Computed values

hybrid DFT (HSE06) run on La2Rh3ZnP4 in P-4m2, No. 115 finished: mean density of states in a window of roughly ±0.4 eV centred on E_F = 0.271 states/eV per atom